Calculated properties

the aqueous cleavage of the Si-O bond of Si(CH3)3-OH (a cluster model of a low-k organosilicate) by OH⁻, 3 further explicit waters, etchant at 1 mol/L, associative path by ωB97M-V/SMD//B3LYP-D4 (remark: this method missed its lab check) → relative Gibbs energy of the pre-reactive complex (25 °C, separated reactants as zero) 7.4 kJ/mol, ΔG_TS1 relative to the sum of the isolated reactants (Si–O bond making, T = 25 °C) 73.0 kJ/mol, free energy of the adduct intermediate relative to the isolated reactants at 25 °C 60.9 kJ/mol, relative free energy of TS2 at 25 °C (Si-O cleavage, separated reactants taken as zero) 75.2 kJ/mol, G_rel of the product complex (25 °C, reference: infinitely separated reactants) 8.0 kJ/mol
aqueous Si(OSiH3)3-OSiH3 + H2PO4⁻ reaction (Si–O cleavage, SiO2 cluster model), 3 further explicit waters, etchant at 1 mol/L, associative path by ωB97M-V/SMD//B3LYP-D4 (remark: this method missed its lab check) → relative Gibbs energy of the pre-reactive complex (25 °C, separated reactants as zero) 27.2 kJ/mol, ΔG_TS1 relative to the sum of the isolated reactants (Si–O bond making, T = 25 °C) 52.4 kJ/mol, free energy of the adduct intermediate relative to the isolated reactants at 25 °C 34.7 kJ/mol, G_rel of transition state 2 (H transfer and Si–O bond rupture, 25 °C, zero at the isolated reactants) 59.7 kJ/mol, G_rel of the product complex (25 °C, reference: infinitely separated reactants) 19.5 kJ/mol
Si–O bond cleavage in Si(OH)2F-OSi(OH)3 (a cluster model of SiO2) by F⁻ in aqueous solution, no further explicit waters, etchant at 1 mol/L, associative path by r²SCAN-D4/SMD//B3LYP-D4 (remark: this method missed its lab check; with so few waters the separated reactants lie too high, so the etchant seems too reactive) → relative Gibbs energy of the pre-reactive complex (25 °C, separated reactants as zero) -82.6 kJ/mol, ΔG_TS1 relative to the sum of the isolated reactants (Si–F bond making, T = 25 °C) -68.1 kJ/mol, free energy of the adduct intermediate relative to the isolated reactants at 25 °C -88.5 kJ/mol, G_rel of transition state 2 (H transfer and Si–O bond rupture, 25 °C, zero at the isolated reactants) -24.0 kJ/mol, G_rel of the product complex (25 °C, reference: infinitely separated reactants) -63.3 kJ/mol
the aqueous cleavage of the Ti-O bond of Ti(OH)2F-OTi(OH)3 (a cluster model of TiO2) by OH⁻, 3 further explicit waters, etchant at 1 mol/L, hydrolysis by ωB97M-V/SMD//B3LYP-D4 (remark: this method missed its lab check; includes the metal's uptake of water; the metal may hold too few waters; forms with a further bridge, which can be much lower, were left out) → relative Gibbs energy of the pre-reactive complex (25 °C, separated reactants as zero) -54.3 kJ/mol, G(TS) − ΣG(isolated reactants) for Ti–O bond cleavage at 25 °C -18.4 kJ/mol
the aqueous cleavage of the Si-Si bond of SiH(OSiH3)2-SiH3 (a cluster model of silicon's native oxide) by HF with H3O⁺, 3 further explicit waters, etchant at 1 mol/L, its parts already together, associative path by LC-ωPBE-D3(BJ)/SMD//B3LYP-D4 (remark: this method missed its lab check) → relative Gibbs energy of the pre-reactive complex (25 °C, separated reactants as zero) 37.6 kJ/mol, G_rel of the 1st TS (Si–F formation with 2-fold H transfer, 25 °C, separated reactants as reference) 67.8 kJ/mol, free energy of the adduct intermediate relative to the isolated reactants at 25 °C 62.9 kJ/mol, Gibbs free energy of TS2 (Si–Si cleavage and H transfer) relative to the separated reactants at 25 °C 134.1 kJ/mol, G_rel of the product complex (25 °C, reference: infinitely separated reactants) -95.2 kJ/mol
Zr–O bond cleavage in the zirconium silicate cluster model Zr(OSiH3)2(OH)–OSiH3 by HF with H3O⁺ in aqueous solution, 3 further explicit waters, etchant at 1 mol/L, its parts already together, a path on which the metal first binds the new group by ωB97M-V/C-PCM//B3LYP-D4 (remark: this method missed its lab check; includes the metal's uptake of water; the metal may hold too few waters; forms with a further bridge, which can be much lower, were left out) → relative Gibbs energy of the pre-reactive complex (25 °C, separated reactants as zero) -76.8 kJ/mol, ΔG_TS1 relative to the sum of the isolated reactants (Zr–F bond making, T = 25 °C) -56.3 kJ/mol, ΔG for forming the first intermediate, with the bond unbroken and a new non-water ligand on the metal, from the separate reactants at 25 °C -58.6 kJ/mol, Gibbs free energy change from the isolated reactants to the second transition state (involving 2 H transfers) at 25 °C -49.6 kJ/mol, free energy of intermediate 2, with the bond unbroken and a new non-aqua ligand on the metal centre, relative to the isolated reactants at 25 °C -104.2 kJ/mol, ΔG of INT3 vs. separated reactants (bond intact, new ligand other than H2O on the metal, 25 °C) -96.7 kJ/mol
the aqueous cleavage of the Si-O bond of Si(OH)2F-OSiH3 (a cluster model of SiO2) by HF2⁻, 2 further explicit waters, etchant at 1 mol/L, associative path by LC-ωPBE-D3(BJ)/SMD//B3LYP-D4 (remark: this method missed its lab check) → relative Gibbs energy of the pre-reactive complex (25 °C, separated reactants as zero) 9.2 kJ/mol, ΔG_TS1 relative to the sum of the isolated reactants (Si–F bond making, T = 25 °C) 28.2 kJ/mol, relative Gibbs energy of intermediate 1 (adduct, 25 °C, separated reactants = 0) 13.4 kJ/mol, relative free energy at 25 °C of the adduct formed as the second intermediate, with the sum of the isolated reactants set to zero 33.3 kJ/mol, G_rel of the product complex (25 °C, reference: infinitely separated reactants) 3.2 kJ/mol
H2PO4⁻-induced splitting of the Si–N bond of the water-solvated silicon nitride cluster Si(NH2)2(OH)-N(SiH3)2, 3 further explicit waters, etchant at 1 mol/L, associative path by PBE0-D3(BJ)/SMD//B3LYP-D4 (remark: this method missed its lab check) → relative Gibbs energy of the pre-reactive complex (25 °C, separated reactants as zero) -6.5 kJ/mol, ΔG_TS1 relative to the sum of the isolated reactants (Si–O bond making, T = 25 °C) 30.4 kJ/mol, relative Gibbs energy of intermediate 1 (adduct, 25 °C, separated reactants = 0) 24.6 kJ/mol, ΔG of TS2 vs. separated reactants (H transfer, 25 °C) 24.6 kJ/mol, relative free energy at 25 °C of the adduct formed as the second intermediate, with the sum of the isolated reactants set to zero -19.1 kJ/mol, TS3 free energy referenced to the free reactants (H transfer, 25 °C) 3.5 kJ/mol
the aqueous cleavage of the Ta-O bond of TaO(OH)2-OTaO(OH)2 (a cluster model of Ta2O5) by OH⁻, 6 further explicit waters, etchant at 1 mol/L, hydrolysis by ωB97M-V/SMD//B3LYP-D4 (remark: this method missed its lab check; includes the metal's uptake of water; the metal may hold too few waters; forms with a further bridge, which can be much lower, were left out) → relative Gibbs energy of the pre-reactive complex (25 °C, separated reactants as zero) -159.9 kJ/mol, G(TS) − ΣG(isolated reactants) for Ta–O bond cleavage at 25 °C -101.4 kJ/mol, G_rel of the product complex (25 °C, reference: infinitely separated reactants) -124.7 kJ/mol
the aqueous cleavage of the Al-N bond of AlCl2(H2O)-NHAl(OH)2(H2O) (a cluster model of AlN) by H2O2 (keeping its O-O bond), 3 further explicit waters, etchant at 1 mol/L, a path on which the metal first binds the new group by ωB97M-V/SMD//B3LYP-D4 (remark: this method missed its lab check; includes the metal's uptake of water; the metal may hold too few waters; forms with a further bridge, which can be much lower, were left out) → relative Gibbs energy of the pre-reactive complex (25 °C, separated reactants as zero) -21.2 kJ/mol, Gibbs free energy of the first transition state (Al-O bond formation and H transfer) relative to the separated reactants at 25 °C 13.3 kJ/mol, relative Gibbs energy ΔG of the intermediate (bond uncleaved, incoming non-water group bound to the metal, 25 °C, separated reactants as zero) 0.0 kJ/mol, relative free energy of TS2 at 25 °C (Al-N cleavage, separated reactants taken as zero) 55.7 kJ/mol, G_rel of the product complex (25 °C, reference: infinitely separated reactants) -55.1 kJ/mol
aqueous scission of the silicon–nitrogen bond in Si(OH)3-N(CH3)SiH3 (a molecular model for SiCN) by HF in the presence of H3O⁺, 3 further explicit waters, etchant at 1 mol/L, its parts already together, associative path by LC-ωPBE-D3(BJ)/SMD//B3LYP-D4 (remark: this method missed its lab check) → relative Gibbs energy of the pre-reactive complex (25 °C, separated reactants as zero) 4.9 kJ/mol, Gibbs free energy of the first transition state (Si-F bond formation and H transfer) relative to the separated reactants at 25 °C 16.7 kJ/mol, free energy of the adduct intermediate relative to the isolated reactants at 25 °C -30.8 kJ/mol, relative free energy of TS2 at 25 °C (Si-N cleavage, separated reactants taken as zero) 1.4 kJ/mol, G_rel of the product complex (25 °C, reference: infinitely separated reactants) -74.8 kJ/mol
aqueous cleavage of the Si-O bond of Si(OH)2F-OH by HF2⁻ with NH4⁺, 3 further explicit waters, etchant at 1 mol/L, its parts already together, associative path by ωB97M-V/SMD//B3LYP-D4 (remark: this method missed its lab check) → relative Gibbs energy of the pre-reactive complex (25 °C, separated reactants as zero) 4.0 kJ/mol, Gibbs free energy of the first transition state (Si-F bond formation and H transfer) relative to the separated reactants at 25 °C 29.4 kJ/mol, relative Gibbs energy of intermediate 1 (adduct, 25 °C, separated reactants = 0) 7.9 kJ/mol, relative free energy at 25 °C of the adduct formed as the second intermediate, with the sum of the isolated reactants set to zero 20.7 kJ/mol, Gibbs energy ΔG of the Si–O bond-breaking transition state TS3 at 25 °C referenced to infinitely separated reactants 27.2 kJ/mol, G_rel of the product complex (25 °C, reference: infinitely separated reactants) -14.8 kJ/mol
aqueous Ge–Si oxidation reaction between H2O2 and the GeH2(SiH3)–SiH3 molecular cluster model of SiGe, no further explicit waters, etchant at 1 mol/L, one-step oxidation by PBE0-D3(BJ)/SMD//B3LYP-D4 (remark: this method missed its lab check) → relative Gibbs energy of the pre-reactive complex (25 °C, separated reactants as zero) 25.8 kJ/mol, ΔG_TS vs. isolated reactants (Ge–O + Si–O formation, Ge–Si + O–O scission, T = 25 °C) 164.3 kJ/mol, G_rel of the product complex (25 °C, reference: infinitely separated reactants) -389.9 kJ/mol
cleavage of the Si–N bond of the silicon nitride cluster model Si(NH2)2(OH)-NHSiH3 by H3PO4 in aqueous solution, no further explicit waters, etchant at 1 mol/L, associative path by DLPNO-CCSD(T)/CBS//B3LYP-D4 plus ωB97M-V/SMD solvation (remark: this method missed its lab check) → relative Gibbs energy of the pre-reactive complex (25 °C, separated reactants as zero) -21.8 kJ/mol, Gibbs free energy of the first transition state (Si-O bond formation and H transfer) relative to the separated reactants at 25 °C -1.7 kJ/mol, relative Gibbs energy of intermediate 1 (adduct, 25 °C, separated reactants = 0) -73.8 kJ/mol, relative free energy at 25 °C of the adduct formed as the second intermediate, with the sum of the isolated reactants set to zero -45.8 kJ/mol, TS3 free energy referenced to the free reactants (H transfer, 25 °C) -31.3 kJ/mol, relative free energy ΔG of the adduct INT3 at 25 °C with the separated reactants as reference -55.3 kJ/mol
H2PO4⁻-induced splitting of the Si–N bond of the water-solvated silicon nitride cluster SiH(OH)2-NHSiH3, 3 further explicit waters, etchant at 1 mol/L, associative path by r²SCAN-D4/SMD//B3LYP-D4 (remark: this method missed its lab check) → relative Gibbs energy of the pre-reactive complex (25 °C, separated reactants as zero) -2.8 kJ/mol, ΔG_TS1 relative to the sum of the isolated reactants (Si–O bond making, T = 25 °C) 53.5 kJ/mol, free energy of the adduct intermediate relative to the isolated reactants at 25 °C -0.7 kJ/mol, G_rel of the product complex (25 °C, reference: infinitely separated reactants) -34.0 kJ/mol
aqueous-phase Ge–H bond breaking by the NH2O⁻ ion in GeH(GeH3)2-H (a molecular model of germanium), 3 further explicit waters, etchant at 1 mol/L, associative path by LC-ωPBE-D3(BJ)/SMD//B3LYP-D4 (remark: this method missed its lab check) → relative Gibbs energy of the pre-reactive complex (25 °C, separated reactants as zero) 18.9 kJ/mol, free energy of the adduct intermediate relative to the isolated reactants at 25 °C 74.9 kJ/mol, free energy of the second transition state (Ge–H bond breaking with 2 hydrogen transfers) with respect to the isolated reactants at 25 °C 125.3 kJ/mol, G_rel of the product complex (25 °C, reference: infinitely separated reactants) 35.7 kJ/mol
Ge–H bond of GeH(SiH3)2–H, a SiGe cluster model, cleaved by water with NH3 assisting, in water, 3 further explicit waters, etchant at 1 mol/L, direct path with no adduct by PBE0-D3(BJ)/SMD//B3LYP-D4 (remark: this method missed its lab check) → relative Gibbs energy of the pre-reactive complex (25 °C, separated reactants as zero) 28.3 kJ/mol, ΔG_TS relative to the free reactants at 25 °C (Ge–O formed, Ge–H broken, H transferred) 135.3 kJ/mol, G_rel of the product complex (25 °C, reference: infinitely separated reactants) 35.9 kJ/mol
HCl-induced splitting of Al(OH)2(H2O)-NHAl(OH)2(H2O) (AlN model cluster) at its Al–N bond under aqueous conditions, 3 further explicit waters, etchant at 1 mol/L, its parts already together, direct path with no adduct by PBE0-D3(BJ)/SMD//B3LYP-D4 (remark: this method missed its lab check; includes the metal's uptake of water; the metal may hold too few waters; forms with a further bridge, which can be much lower, were left out) → relative Gibbs energy of the pre-reactive complex (25 °C, separated reactants as zero) -36.1 kJ/mol, transition-state free energy relative to infinitely separated reactants at 25 °C (Al–Cl bond forms as Al–N bond breaks) 22.5 kJ/mol, G_rel of the product complex (25 °C, reference: infinitely separated reactants) -73.4 kJ/mol
the aqueous cleavage of the Si-O bond of Si(OH)3-OB(OH)2 (a cluster model of borosilicate glass) by HF with HCl, 3 further explicit waters, etchant at 1 mol/L, its parts already together, associative path by PBE0-D3(BJ)/SMD//B3LYP-D4 (remark: this method missed its lab check) → relative Gibbs energy of the pre-reactive complex (25 °C, separated reactants as zero) 12.8 kJ/mol, Gibbs free energy of the first transition state (Si-F bond formation and H transfer) relative to the separated reactants at 25 °C 54.4 kJ/mol, relative Gibbs energy of intermediate 1 (adduct, 25 °C, separated reactants = 0) 27.3 kJ/mol, ΔG of TS2 vs. separated reactants (H transfer, 25 °C) 34.8 kJ/mol, relative free energy at 25 °C of the adduct formed as the second intermediate, with the sum of the isolated reactants set to zero 28.2 kJ/mol, Gibbs energy ΔG of the Si–O bond-breaking transition state TS3 at 25 °C referenced to infinitely separated reactants 30.5 kJ/mol
aqueous Hf(OH)3-OHf(OH)3 + OH⁻ reaction (Hf–O cleavage, HfO2 cluster model), 6 further explicit waters, etchant at 1 mol/L, hydrolysis by PBE0-D3(BJ)/SMD//B3LYP-D4 (remark: this method missed its lab check; includes the metal's uptake of water; the metal may hold too few waters; forms with a further bridge, which can be much lower, were left out) → relative Gibbs energy of the pre-reactive complex (25 °C, separated reactants as zero) -125.5 kJ/mol, G(TS) − ΣG(isolated reactants) for Hf–O bond cleavage at 25 °C -75.3 kJ/mol, G_rel of the product complex (25 °C, reference: infinitely separated reactants) -107.1 kJ/mol
aqueous Ge–Si oxidation reaction between H2SO5 and the Ge(SiH3)2(OH)–SiH3 molecular cluster model of SiGe, 3 further explicit waters, etchant at 1 mol/L, its parts already together, one-step oxidation by LC-ωPBE-D3(BJ)/SMD//B3LYP-D4 (remark: this method missed its lab check) → relative Gibbs energy of the pre-reactive complex (25 °C, separated reactants as zero) 8.1 kJ/mol, ΔG‡ (separated-reactant reference), Ge-O and Si-O formation with Ge-Si and O-O rupture and 2 H transfers, 25 °C 93.5 kJ/mol, G_rel of the product complex (25 °C, reference: infinitely separated reactants) -439.1 kJ/mol
HCl-induced splitting of In(NH2)2(NH3)-NHIn(NH2)2(NH3) (InN model cluster) at its In–N bond under aqueous conditions, 3 further explicit waters, etchant at 1 mol/L, its parts already together, a path on which the metal first binds the new group by LC-ωPBE-D3(BJ)/SMD//B3LYP-D4 (remark: this method missed its lab check; includes the metal's uptake of water; the metal may hold too few waters; forms with a further bridge, which can be much lower, were left out) → relative Gibbs energy of the pre-reactive complex (25 °C, separated reactants as zero) -299.4 kJ/mol, ΔG_TS1 relative to the sum of the isolated reactants (In–Cl bond making, T = 25 °C) -278.0 kJ/mol, relative Gibbs energy ΔG of the intermediate (bond uncleaved, incoming non-water group bound to the metal, 25 °C, separated reactants as zero) -284.4 kJ/mol, relative free energy of TS2 at 25 °C (In-N cleavage, separated reactants taken as zero) -228.6 kJ/mol, G_rel of the product complex (25 °C, reference: infinitely separated reactants) -260.0 kJ/mol
the aqueous cleavage of the Si-O bond of Si(OSiH3)3-OH (a cluster model of SiO2) by OH⁻ with N(CH3)4⁺, 3 further explicit waters, etchant at 1 mol/L, its parts already together, associative path by LC-ωPBE-D3(BJ)/SMD//B3LYP-D4 (remark: this method missed its lab check) → relative Gibbs energy of the pre-reactive complex (25 °C, separated reactants as zero) -24.7 kJ/mol, Gibbs free energy of the first transition state (Si-O bond formation and H transfer) relative to the separated reactants at 25 °C 43.2 kJ/mol, free energy of the adduct intermediate relative to the isolated reactants at 25 °C -7.2 kJ/mol, G_rel of transition state 2 (H transfer and Si–O bond rupture, 25 °C, zero at the isolated reactants) 41.5 kJ/mol, G_rel of the product complex (25 °C, reference: infinitely separated reactants) -24.9 kJ/mol
aqueous Ge(OH)3-OGe(OH)3 + HF2⁻ reaction (Ge–O cleavage, GeO2 cluster model), 1 further explicit water, etchant at 1 mol/L, associative path by ωB97M-V/C-PCM//B3LYP-D4 (remark: this method missed its lab check; with so few waters the separated reactants lie too high, so the etchant seems too reactive) → relative Gibbs energy of the pre-reactive complex (25 °C, separated reactants as zero) -6.5 kJ/mol, ΔG_TS1 relative to the sum of the isolated reactants (Ge–F bond making, T = 25 °C) 4.7 kJ/mol, relative Gibbs energy of intermediate 1 (adduct, 25 °C, separated reactants = 0) -10.4 kJ/mol, relative free energy at 25 °C of the adduct formed as the second intermediate, with the sum of the isolated reactants set to zero 3.4 kJ/mol, Gibbs energy ΔG of the Ge–O bond-breaking transition state TS3 at 25 °C referenced to infinitely separated reactants 10.8 kJ/mol, G_rel of the product complex (25 °C, reference: infinitely separated reactants) -28.8 kJ/mol
the aqueous cleavage of the Ge-Ge bond of Ge(GeH3)(OH)2-GeH3 (a cluster model of germanium) by HF, 4 further explicit waters, etchant at 1 mol/L, associative path by LC-ωPBE-D3(BJ)/SMD//B3LYP-D4 (remark: this method missed its lab check) → relative Gibbs energy of the pre-reactive complex (25 °C, separated reactants as zero) 20.4 kJ/mol, relative Gibbs energy of intermediate 1 (adduct, 25 °C, separated reactants = 0) 54.5 kJ/mol, free energy of the Ge–Ge cleavage transition state TS2 at 25 °C relative to the reactants at infinite separation 150.2 kJ/mol, second-intermediate free energy referenced to the free reactants (bond broken, entering group bonded to the centre, 25 °C) 143.5 kJ/mol, G_rel of the product complex (25 °C, reference: infinitely separated reactants) 4.8 kJ/mol
aqueous Si(GeH3)(OH)2-GeH3 + HF2⁻ reaction (Si–Ge cleavage, SiGe cluster model), 1 further explicit water, etchant at 1 mol/L, associative path by PBE0-D3(BJ)/SMD//B3LYP-D4 (remark: this method missed its lab check; with so few waters the separated reactants lie too high, so the etchant seems too reactive) → relative Gibbs energy of the pre-reactive complex (25 °C, separated reactants as zero) 4.8 kJ/mol, ΔG_TS1 relative to the sum of the isolated reactants (Si–F bond making, T = 25 °C) 51.6 kJ/mol, relative Gibbs energy of intermediate 1 (adduct, 25 °C, separated reactants = 0) 30.8 kJ/mol, relative free energy of TS2 at 25 °C (Si-Ge cleavage, separated reactants taken as zero) 45.1 kJ/mol, second-intermediate free energy referenced to the free reactants (bond broken, entering group bonded to the centre, 25 °C) 22.5 kJ/mol, relative free energy of TS3 (2 H transfers, 25 °C, isolated reactants = 0) 20.7 kJ/mol
aqueous oxidation of the Si-Si bond of SiF3-SiH2PH2 (a cluster model of phosphorus-doped silicon) by H2O2, 3 further explicit waters, etchant at 1 mol/L, multistep oxidation by ωB97M-V/SMD//B3LYP-D4 (remark: this method missed its lab check) → relative Gibbs energy of the pre-reactive complex (25 °C, separated reactants as zero) 23.5 kJ/mol, ΔG_TS1 relative to the sum of the isolated reactants (Si–O bond making, T = 25 °C) 37.3 kJ/mol, relative Gibbs energy of intermediate 1 (adduct, 25 °C, separated reactants = 0) 33.9 kJ/mol, relative free energy at 25 °C of the adduct formed as the second intermediate, with the sum of the isolated reactants set to zero 36.7 kJ/mol, Gibbs free energy of TS3 relative to separated reactants, Si-O formation with Si-Si and O-O cleavage and H transfer, at 25 °C 60.4 kJ/mol, G_rel of the product complex (25 °C, reference: infinitely separated reactants) -519.9 kJ/mol
aqueous Ge(OH)3-OGe(OH)3 + OH⁻ reaction (Ge–O cleavage, GeO2 cluster model), no further explicit waters, etchant at 1 mol/L, associative path by r²SCAN-D4/SMD//B3LYP-D4 (remark: this method missed its lab check; with so few waters the separated reactants lie too high, so the etchant seems too reactive) → relative Gibbs energy of the pre-reactive complex (25 °C, separated reactants as zero) -74.6 kJ/mol, Gibbs free energy of the first transition state (Ge-O bond formation and H transfer) relative to the separated reactants at 25 °C -61.8 kJ/mol, free energy of the adduct intermediate relative to the isolated reactants at 25 °C -92.0 kJ/mol, relative free energy of TS2 at 25 °C (Ge-O cleavage, separated reactants taken as zero) -59.4 kJ/mol, G_rel of the product complex (25 °C, reference: infinitely separated reactants) -69.9 kJ/mol
the aqueous cleavage of the Hf-O bond of Hf(OSiH3)2(OH)-OSiH3 (a cluster model of a silicate of Hf) by HF with H3O⁺, 3 further explicit waters, etchant at 1 mol/L, its parts already together, a path on which the metal first binds the new group by r²SCAN-D4/SMD//B3LYP-D4 (remark: this method missed its lab check; includes the metal's uptake of water; the metal may hold too few waters; forms with a further bridge, which can be much lower, were left out) → relative Gibbs energy of the pre-reactive complex (25 °C, separated reactants as zero) -63.9 kJ/mol, Gibbs free energy of the first transition state (Hf-F bond formation and H transfer) relative to the separated reactants at 25 °C -32.9 kJ/mol, ΔG for forming the first intermediate, with the bond unbroken and a new non-water ligand on the metal, from the separate reactants at 25 °C -75.5 kJ/mol, free energy of intermediate 2, with the bond unbroken and a new non-aqua ligand on the metal centre, relative to the isolated reactants at 25 °C -80.4 kJ/mol, Gibbs energy ΔG of the Hf–O bond-breaking transition state TS3 at 25 °C referenced to infinitely separated reactants -53.9 kJ/mol, G_rel of the product complex (25 °C, reference: infinitely separated reactants) -80.6 kJ/mol
the aqueous cleavage of the Sc-N bond of ScCl2(H2O)-NHSc(OH)2(H2O) (a cluster model of ScN) by HF, 3 further explicit waters, etchant at 1 mol/L, a path on which the metal first binds the new group by r²SCAN-D4/SMD//B3LYP-D4 (remark: this method missed its lab check; includes the metal's uptake of water; the metal may hold too few waters; forms with a further bridge, which can be much lower, were left out) → relative Gibbs energy of the pre-reactive complex (25 °C, separated reactants as zero) -97.5 kJ/mol, ΔG_TS1 relative to the sum of the isolated reactants (Sc–F bond making, T = 25 °C) -72.0 kJ/mol, relative Gibbs energy ΔG of the intermediate (bond uncleaved, incoming non-water group bound to the metal, 25 °C, separated reactants as zero) -135.8 kJ/mol, Gibbs free energy of TS2 (Sc–N bond cleavage with 2 H transfers) relative to the separated reactants at 25 °C -81.0 kJ/mol, G_rel of the product complex (25 °C, reference: infinitely separated reactants) -190.9 kJ/mol
cleavage of the Si–N bond of the silicon nitride cluster model Si(OH)3-NHSiH3 by HF in aqueous solution, 4 further explicit waters, etchant at 1 mol/L, associative path by LC-ωPBE-D3(BJ)/SMD//B3LYP-D4 (remark: this method missed its lab check) → relative Gibbs energy of the pre-reactive complex (25 °C, separated reactants as zero) 23.0 kJ/mol, ΔG_TS1 relative to the sum of the isolated reactants (Si–F bond making, T = 25 °C) 56.1 kJ/mol, free energy of the adduct intermediate relative to the isolated reactants at 25 °C -4.7 kJ/mol, relative free energy of TS2 at 25 °C (Si-N cleavage, separated reactants taken as zero) 11.6 kJ/mol, G_rel of the product complex (25 °C, reference: infinitely separated reactants) -26.0 kJ/mol
the aqueous oxidation of the Si-H bond of Si(CH3)3-H (a cluster model of hydrogen-rich SiC or SiCO) by peracetic acid, 3 further explicit waters, etchant at 1 mol/L, one-step oxidation by ωB97M-V/C-PCM//B3LYP-D4 (remark: this method missed its lab check) → relative Gibbs energy of the pre-reactive complex (25 °C, separated reactants as zero) 34.0 kJ/mol, G_rel of the product complex (25 °C, reference: infinitely separated reactants) -420.8 kJ/mol